Simulation summary

Calculations on zinc-blende GaSb (F-43m) with HSE06@PBE yield a theoretical lowest direct band-gap energy E_dir of 1.002 eV. Measurements on GaSb (F-43m) find a band gap of 0.68 eV (300 K).